Simulation summary

LiMgIr4Sn4 (space group Pmm2), +1.5% biaxial strain in the (001) plane / DFT (r2SCAN) / N(E) within ~0.2 eV of E_F 0.415 states/eV per atom / mean biaxial stress (tension positive) 2.730 GPa
TaCoNi2 (space group Amm2), ε_biax = +3% in the (001) plane / vdW-DF2 / N(E) within ~0.2 eV of E_F 0.478 states/eV per atom
SnSe2 (stannic selenide) (space group R3m), under 0.5 GPa pressure / DFT (r2SCAN) / N(E) within ~0.2 eV of E_F 0.272 states/eV per atom / average v_F 4.860 10⁵ m/s
ScWB2 (space group Amm2), at the lattice parameters of TiWB2 / DFT (r2SCAN) / N(E) within ~0.2 eV of E_F 0.288 states/eV per atom
NiAs-type vanadium(II) sulfide (space group P63/mmc), under 7.5 GPa pressure / hybrid DFT (HSE06) / N(E) within ~0.2 eV of E_F 0.542 states/eV per atom / average v_F 5.409 10⁵ m/s
Sr2PtAl (space group R3m) / DFT (r2SCAN) / N(E) within ~0.2 eV of E_F 0.794 states/eV per atom / average v_F 4.312 10⁵ m/s
HfPdAg (space group I4mm), +1% uniaxial deformation along [110] / HSE12s / N(E) within ~0.2 eV of E_F 0.279 states/eV per atom / average v_F 6.871 10⁵ m/s
LuCuSn2 (space group P4/nmm) / r2SCAN+rVV10+SOC (remark: doubtful) / N(E) within ~0.2 eV of E_F 0.353 states/eV per atom